Computed values

crystal & space group & case & method & remark & result & measured \\
\hline
bare GaN(10-10) & - & band of the Ga-N stretch of N bonded to three Ga and Hf (mixed with the symmetric Hf-N stretch of N bonded to three Ga and Hf; the higher in wavenumber of 2 such; one mode per cell) at the reacting site after the step HfCl4 → HfCl3* + Cl*, 1.0 nm² cell & DFT-PBEsol & not checked against measurements; the product may have lower forms & infrared intensity per cell for polarization perpendicular to the surface 28 km/mol & - \\
amorphous In-Ga-Zn oxide (In:Ga:Zn = 1:4:1) & - & Ga atom (bonded to 4 O; 3.17 Å from the defect) at an O vacancy (charge 0; the missing O was bonded to 1 Ga and 2 Zn; nearest metals Zn at 1.5 Å, Ga at 1.7 Å, Zn at 1.9 Å, Ga at 3.2 Å and In at 3.6 Å) & DFT (r2SCAN) & not checked against measurements; a learned potential made the glass; includes a lasting rearrangement of the glass; with the core hole its sign may differ & Ga 1s XPS binding energy shift (initial-state approximation) referenced to the mean of all Ga sites in the defect-free film 0.09 eV; initial-state gallium 1s core-electron binding energy minus that of the same atom without the defect 0.08 eV & - \\
ruthenium interstitial in amorphous GeO$_{2}$ & - & defect charge +1, energetically preferred site of each cell, arithmetic mean over cells & DFT (r2SCAN) & a learned potential made the glass & electrons lost by Ru according to Bader charge analysis 1.27 e; total magnetization 1 μ_B & - \\
EtSH adsorbed on bare amorphous HfO2 & - & coverage 0.84 per nm², reacted: split into C2H5S (on Hf) and H (on O), 1 S-H bond opened & r2SCAN+rVV10 & not checked against measurements; one small patch, and a learned potential made the glass; other products may be lower & adsorption energy with surface reaction, referenced to the gas-phase molecule (exothermic negative) -2.15 eV & - \\
clean (001)-oriented slab of monoclinic WO$_{3}$ & - & etch step CF4(g) → CF3 (on 1 O) + F (on 1 W) (CF4 breaking its C-F bond), 1.08 nm² slab cell & transition-state theory on ωB97M-V//r2SCAN+rVV10 & not checked against measurements; a lower path may exist & log10 r (r in s⁻¹ per free site) from the gas phase at 1 Torr, 25 °C -38.2; log10 r (r in s⁻¹ per free site) from the gas phase at 1 Torr, 250 °C -21.0; log10 r (r in s⁻¹ per free site) from the gas phase at 1 Torr, 600 °C -11.7; log10 k (k in s⁻¹) at 25 °C, starting from the adsorbed state -33.2; log10 k (k in s⁻¹) at 250 °C, starting from the adsorbed state -13.8; log10 k (k in s⁻¹) at 600 °C, starting from the adsorbed state -3.5 & - \\
bare W(110) surface & - & C atom (in C5H13O2Si; bonded to 2 H and 2 C) of reacted Si(nPr)(OMe)3 (split into C5H13O2Si (on W) and CH3O (on W)), 0.67 nm⁻² coverage & RPBE ΔSCF on r2SCAN+rVV10 geometries & not checked against measurements; other products may be lower; a charge-transfer final state, so the main line may lie higher & core-level C 1s binding-energy shift (relative to C bonded to 2 H and 2 C in gaseous Si(nPr)(OMe)3, after adding the adsorbate-free surface's work function) -0.82 eV & - \\
[WOF(OH)$_{3}$]⁻ anion in water & - & distorted trigonal bipyramidal, doublet & B3LYP-D4/C-PCM with no outer waters & - & highest harmonic vibrational frequency 3768 1/cm & - \\
ZnS & F$\bar{4}$3m & - & RPBE & - & unit-cell parameter a 5.513 Å & a = 5.409 Å (cubic) \\
amorphous Ga$_{2}$O$_{3}$ & - & O atom (bonded to 3 Ga; 2.76 Å from the defect) at interstitial H (charge -1; as H on metal; nearest metals Ga at 1.5 Å, Ga at 2.5 Å, Ga at 2.8 Å, Ga at 3.2 Å and Ga at 3.4 Å) & LAK on r2SCAN geometries & such values missed their lab check; a learned potential made the glass; usually not the lowest form at this charge & ¹⁷O QCC (C_Q) 6.46 MHz & - \\
(100)-oriented Si$_{0.5}$Ge$_{0.5}$ in the 2×1 dimer reconstruction with one chemisorbed Cl at every dimer atom & - & O atom (in C4H10AlO; bonded to C and Al) of reacted AlMe2(OiPr) (split into C4H10AlClO (with Cl from the slab, with no bond to the surface) and CH3 (on Ge)), 0.82 nm⁻² coverage & PBEsol ΔSCF on r2SCAN+rVV10 geometries & its lab check passed, but had no case like this; one random arrangement of the alloy; other products may be lower & BE(O 1s) relative to E$_{vac}$ of the surface prior to adsorption (single-line experimental calibration) 536.40 eV & - \\
Y$_{2}$O$_{3}$(111) (bixbyite, fluorinated, bridging F at 3.1 nm⁻²) & - & O atom (in CHO2; bonded to C, and to 2 Y of the surface) of reacted HCOOH (split into CHO2 (on Y) and H (on O)), 0.52 nm⁻² coverage & r2SCAN+rVV10 & other products may be lower & d_O-C 1.27 Å; shortest O–Y bond length to the surface 2.59 Å; distance from O to the farthest surface Y atom bonded to it 2.60 Å; vertical offset Δz from the highest non-H atom of the pre-adsorption surface 0.2 Å & - \\
MgO & Fm-3m & Li on Mg's site next to N on O's site, charge +1, spin 1/2, about C1 symmetry & DD-PBE0 on HSE06 geometries & this charge is never the stable one & sum of Li atomic spin populations 0.00 electrons; sum of Mg atomic spin populations 0.06 electrons; sum of N atomic spin populations 0.74 electrons; sum of O atomic spin populations 0.21 electrons & - \\
O-vacancy defect near the interface of an amorphous La$_{2}$O$_{3}$ film on amorphous HfO$_{2}$ & - & 0.4 Å from interface 2 in a-La$_{2}$O$_{3}$, coordinated by 1 Hf and 3 La, E$_{F}$ at the a-La$_{2}$O$_{3}$ VBM, chemical potential referenced to O$_{2}$ molecules & HISS & one site in one model; not checked against measurements & formation energy for a defect charge of +1 2.38 eV; formation energy for a defect charge of 0 6.74 eV & - \\
regular Si–Si bond with a single additional H atom, near the SiO$_{2}$/Si-strained Si$_{0.75}$Ge$_{0.25}$(001) interface & - & at a depth of 1.6 Å in the Si$_{0.75}$Ge$_{0.25}$ from interface 1 & hybrid DFT (HSE06) & one site in one model; its depth differs with its charge; not checked against measurements & energy required to remove the H atom to a free neutral atom at fixed defect charge 0 0.92 eV; H binding energy E$_{b}$ (free-atom reference, positive if bound, E$_{F}$ at the Si$_{0.75}$Ge$_{0.25}$ CBM) 1.30 eV & - \\
subsurface interstitial F under the Ti(0001) surface & - & 1.9 F atoms/nm², most stable site 2.15 to 4.3 Å deep & rev-vdW-DF2 & magnetic, but relaxed without spin & maximum displacement of the host atoms 0.19 Å; deformation energy E$_{def}$ of the host lattice 0.26 eV & - \\
gas-phase dissociation NiMe2(tmeda)⁺ → NiMe2 + tmeda⁺ & - & tmeda: tetramethylethylenediamine & ωB97M-V//ωB97X-D3(BJ) & not checked against measurements; a ground state's spin is unsure & ΔE$_{diss}$(0 K) 3.18 eV & - \\
bixbyite In$_{2}$O$_{3}$ & - & defect pair of a Ti dopant on an In site and a N dopant on an O site, charge +3, spin 1/2, on the In site with 6 O at a mean 2.19 Å, about C1 symmetry, nucleus: O with 4 In at 2.09 to 2.30 Å, 3.24 Å from the atom with the most spin & r2SCAN on HSE06 geometries & in a test radical the isotropic part was over 25% off the all-electron value & a$_{iso}$(¹⁷O) -2.87 MHz; ¹⁷O dipolar hyperfine coupling T (A∥ = a$_{iso}$ + 2T) -2.33 MHz & - \\
reaction SiH2Cl2* → SiH2Cl* + Cl* on Si-terminated IrSi(011) (axes b < a < c) precovered with 2.5 CH2CHCH2 per nm² & - & slab cell with a surface area of 1.57 nm² & RPBE//rev-vdW-DF2 & DFT didn't follow the whole path; the reactant is unbound in this method, so this means little & forward activation barrier from the adsorbed reactant 1.16 eV & - \\
clean Nb(110) surface after uptake of 4.3 N atoms/nm² & - & removal of one surface atom as Nb(g), 0.92 nm² slab cell & RPBE//r2SCAN+rVV10 & not checked against measurements; an upper bound & energy cost of removal at the easiest site found, with any ligands abstracted from the surface 7.35 eV & - \\
Ge(100)-(2×1), with one OH and one H on each dimer, and every OH on the same side of the row & - & band of the symmetric N-C stretch of CH3 bonded to N (3 modes per cell) at the reacting site after the step O-H* + Hf(NMe2)4 → O-Hf(NMe2)3* + HNMe2, 1.3 nm² cell & DFT-PBEsol & not checked against measurements; another conformer than in r2SCAN+rVV10; the product may have lower forms; rough, from few k-points & infrared intensity per cell, sum of the two in-plane polarizations 360 km/mol & - \\
amorphous ternary oxide containing indium and zinc in a mole ratio of 1 to 3 & - & In atom (bonded to 6 O; to 5 O without the defect; 3.62 Å from the defect) at an O vacancy holding two H (charge +2; as one H on metal and a hydroxyl; the missing O was bonded to 3 In and 1 Zn; nearest metals Zn at 1.7 Å, In at 2.0 Å, In at 2.6 Å, In at 3.0 Å and In at 3.6 Å) & DFT (r2SCAN) & such values missed their lab check, which had only other elements; a learned potential made the glass & ¹¹⁵In C_Q -209 MHz; η$_{Q}$ 0.89 & - \\
gaseous NbCl4(OiPr) & - & name: tetrachloro(isopropoxo)niobium & ωB97M-V//ωB97X-D3(BJ) & not checked against measurements; the ion is at best metastable & adiabatic ionisation energy 9.52 eV & - \\
the reaction Ni(CH2CHCH2)(Cp)* → Ni(CH2CCH2)(Cp)* + H* on Ni-terminated δ-Ni2Si(100) (axes b < a < c) precovered with 5.7 CH3 per nm² & - & 1.05 nm² cell & rev-vdW-DF2 & this method missed its lab check on clean surfaces' barriers; the layer rearranges into a higher form than its reference, and a lower one may exist & forward activation barrier from the adsorbed reactant 0.82 eV & - \\
initially bare AlN(10-10), after adsorbing 2.2 Cl per nm² & - & 0.93 nm² cell & RPBE//r2SCAN+rVV10 & - & vacuum-level shift ΔE$_{vac}$ from the unmodified surface, with the slab-interior potential as reference 1.16 eV & - \\